| compound | space group | system | theory | remark | result |
|---|---|---|---|---|---|
| tetragonal PdRh<sub>4</sub>Ta<sub>5</sub> | No. 123 | (101) surface plane, 11.2 Å film | vdW-DF-C09 | - | density of states within about 0.2 eV of the Fermi energy 0.847 states/eV per atom |
| Hf2CSb | P63/mmc | - | BEEF-vdW | - | density of states within about 0.2 eV of the Fermi energy 0.471 states/eV per atom |
| tetragonal ZnBa<sub>2</sub> | No. 139 | (110) surface plane, 11.5 Å film | PBEsol | - | density of states within about 0.2 eV of the Fermi energy 1.087 states/eV per atom |
| Zn2InSb2 | P-3m1 | (11-20) surface, 8.6 Å film | r²SCAN | - | density of states within about 0.2 eV of the Fermi energy 0.349 states/eV per atom |
| monoclinic Ga<sub>5</sub>Mg | No. 12 | (110) surface plane, 7.3 Å film | HSE06 | - | density of states within about 0.2 eV of the Fermi energy 0.230 states/eV per atom |
| L12 CrPt3 | Pm-3m | (311) surface, 4.7 Å film | vdW-DF-cx | - | density of states within about 0.2 eV of the Fermi energy 1.167 states/eV per atom; degree of spin polarisation around E<sub>F</sub> 46.74 %; highest spin magnetic moment among all atomic sites 2.809 μB |
| CaMg2Zn9 | C2/m | (100) surface, 8.5 Å film | r²SCAN | - | density of states within about 0.2 eV of the Fermi energy 0.345 states/eV per atom |
| orthorhombic Sc<sub>2</sub>SbSe | No. 62 | (001) surface plane, 6.7 Å film | optB88-vdW | - | density of states within about 0.2 eV of the Fermi energy 1.254 states/eV per atom |
| FePt2 | I4/mmm | - | PBEsol | - | density of states within about 0.2 eV of the Fermi energy 0.783 states/eV per atom; mean carrier speed at the Fermi energy 4.811 10⁵ m/s; degree of spin polarisation around E<sub>F</sub> -18.42 %; highest spin magnetic moment among all atomic sites 2.930 μB; orbital moment m<sub>orb</sub> of the most strongly magnetic element 0.059 μB |
| NiAu4 | I4/m | (110) surface, 13.4 Å film | mBEEF | - | density of states within about 0.2 eV of the Fermi energy 0.556 states/eV per atom |
| cubic cerium antimonide | No. 225 | (110) surface plane, 11.1 Å film | PBEsol | - | density of states within about 0.2 eV of the Fermi energy 4.487 states/eV per atom; degree of spin polarisation around E<sub>F</sub> 88.56 %; highest spin magnetic moment among all atomic sites 0.915 μB |
| rhombohedral W<sub>5</sub>Ta<sub>2</sub> | No. 166 | - | PBEsol | - | density of states within about 0.2 eV of the Fermi energy 0.372 states/eV per atom; G<sub>Hill</sub> 128.7 GPa; polycrystalline Young's modulus (Hill) 336.2 GPa; c<sub>11</sub> 459.2 GPa; c<sub>12</sub> 201.8 GPa; c<sub>13</sub> 210.7 GPa |
| AuCu2 | I4/mmm | - | N12 | - | density of states within about 0.2 eV of the Fermi energy 0.296 states/eV per atom; mean carrier speed at the Fermi energy 10.37 10⁵ m/s |
| MoAl2 | Cmcm | (001) surface, 11.0 Å film | HISS | - | density of states within about 0.2 eV of the Fermi energy 0.342 states/eV per atom |
| orthorhombic Pd<sub>2</sub>Ta | No. 71 | (010) surface plane, 7.7 Å film | HISS | - | density of states within about 0.2 eV of the Fermi energy 0.542 states/eV per atom |
| FeRh4Si2 | R-3m | (10-11) surface, 6.9 Å film | HSE06 | - | density of states within about 0.2 eV of the Fermi energy 0.256 states/eV per atom; degree of spin polarisation around E<sub>F</sub> 2.61 %; highest spin magnetic moment among all atomic sites 3.583 μB |
| monoclinic MnRhSe<sub>4</sub> | No. 10 | 2D slab, 2 layers | r2SCAN+rVV10 | - | density of states within about 0.2 eV of the Fermi energy 0.505 states/eV per atom; degree of spin polarisation around E<sub>F</sub> -2.15 %; highest spin magnetic moment among all atomic sites 3.305 μB |
| tetragonal GaNi<sub>2</sub>Sc<sub>3</sub> | No. 123 | (110) surface plane, 11.2 Å film | HSE06 | - | density of states within about 0.2 eV of the Fermi energy 0.524 states/eV per atom |
| monoclinic Ni<sub>2</sub>PtCo<sub>2</sub> | No. 12 | (001) surface plane, 8.1 Å film | HSEsol | doubtful: the run may have ended in a false, metastable or unconverged electronic or spin state | density of states within about 0.2 eV of the Fermi energy 0.256 states/eV per atom; degree of spin polarisation around E<sub>F</sub> -6.61 %; highest spin magnetic moment among all atomic sites 2.516 μB |
| trigonal In<sub>6</sub>N<sub>3</sub>PAs<sub>2</sub> | No. 157 | (10-10) surface plane, 17.3 Å film | r2SCAN+D4 | - | density of states within about 0.2 eV of the Fermi energy 0.045 states/eV per atom |
| orthorhombic NbVO<sub>4</sub> | No. 35 | (010) surface plane, 10.0 Å film | r²SCAN | - | density of states within about 0.2 eV of the Fermi energy 0.325 states/eV per atom; degree of spin polarisation around E<sub>F</sub> 96.16 %; highest spin magnetic moment among all atomic sites 1.526 μB |
| hexagonal SnFe<sub>3</sub> | No. 194 | (10-10) surface plane, 4.6 Å film | PBEsol+SOC | - | density of states within about 0.2 eV of the Fermi energy 0.902 states/eV per atom; highest spin magnetic moment among all atomic sites 2.482 μB; largest orbital moment magnitude on any atom 0.073 μB |
| orthorhombic PtLaMg<sub>2</sub> | No. 63 | (010) surface plane, 5.2 Å film | mBEEF | doubtful | density of states within about 0.2 eV of the Fermi energy 0.697 states/eV per atom |
| rhombohedral InPdPtLa | No. 160 | (11-20) surface plane, 9.2 Å film | PBEsol | - | density of states within about 0.2 eV of the Fermi energy 0.581 states/eV per atom |
| WRh3 | Pmmn | (100) surface, 6.5 Å film | HSE06 | - | density of states within about 0.2 eV of the Fermi energy 0.767 states/eV per atom |
| hexagonal ZnCaGe | No. 189 | (10-10) surface plane, 17.9 Å film | r2SCAN+SOC | - | density of states within about 0.2 eV of the Fermi energy 0.172 states/eV per atom |
| hexagonal SnCu<sub>3</sub> | No. 194 | (0001) surface plane, 4.2 Å film | LDA | - | density of states within about 0.2 eV of the Fermi energy 0.501 states/eV per atom |
| rhombohedral Cu<sub>2</sub>Ni<sub>2</sub>Ru | No. 166 | (10-11) surface plane, 8.8 Å film | rev-vdW-DF2 | - | density of states within about 0.2 eV of the Fermi energy 1.172 states/eV per atom |
| monoclinic Mo<sub>2</sub>Hf<sub>2</sub>C<sub>3</sub> | No. 12 | - | vdW-DF3-opt2 | - | density of states within about 0.2 eV of the Fermi energy 0.428 states/eV per atom |
| tetragonal Pd<sub>2</sub>Co | No. 139 | - | r²SCAN | - | density of states within about 0.2 eV of the Fermi energy 0.700 states/eV per atom; mean carrier speed at the Fermi energy 4.618 10⁵ m/s; degree of spin polarisation around E<sub>F</sub> -61.21 %; highest spin magnetic moment among all atomic sites 2.243 μB |
| trigonal RhGe<sub>4</sub> | No. 152 | (10-10) surface plane, 14.3 Å film | r2SCAN+rVV10 | - | density of states within about 0.2 eV of the Fermi energy 0.302 states/eV per atom |
| Pd4Ag3Ga | I4/mmm | (100) surface, 6.2 Å film | PBEsol | - | density of states within about 0.2 eV of the Fermi energy 0.340 states/eV per atom |